intermetallic Mg4CuGa (space group I422), (100) in-plane biaxial strain of +3%
functional: r²SCAN
density of states within about 0.2 eV of the Fermi level: 0.327 states/eV per atom
energy relative to the unstrained cell: 5.531 meV/atom
mean in-plane stress, positive in tension: 1.695 GPa

ordered GeS0.25Se0.25Te0.5 (space group R3m)
functional: PBEsol
lowest optical phonon at the zone centre (negative if imaginary): 46.20 cm⁻¹